Calculated properties

Crystal & Symmetry & measured & Functional & Remark & E$_{form}$ [eV/atom] \\
\hline
AuO & C2/c, monoclinic & - & PBEsol & - & -0.1 \\
CaScBi$_{2}$ & R-3m, rhombohedral & - & HSE06 & doubtful: it includes the strain energy of another functional's geometry & -0.8 \\
RuPt$_{4}$Pd & P4/mmm, tetragonal & - & PBEsol & - & 0.0 \\
CaMg$_{5}$Y$_{4}$ & P4/mmm, tetragonal & - & PBEsol & - & -0.1 \\
Ge$_{4}$TeSe$_{3}$ & Pm-3m, cubic & - & rev-vdW-DF2 & - & -0.2 \\
Lu$_{3}$InS$_{2}$O$_{4}$ & P1, triclinic & - & PBEsol & - & -2.5 \\
Mg$_{2}$PdBi & P4/mmm, tetragonal & - & PBEsol & - & -0.4 \\
Cs3RbBr4F4 & Amm2 & - & PBEsol & - & -1.9 \\
Mg2Pd5Ag5 & C2/m & - & SevenNet-l3i5 (machine-learned potential) & - & -0.3 \\
lithium hexachloroiridate(IV) & R-3, rhombohedral & - & r2SCAN & doubtful: it includes the strain energy of another functional's geometry & -1.3 \\
NaCl-type tin monoselenide & - & SnSe (SOL-B): formation enthalpy -22.6 kcal/mol (298 K) & revTPSS & - & -0.5 \\
AuCuIn & I4mm, tetragonal & - & LAK & doubtful: it includes the strain energy of another functional's geometry & 0.0 \\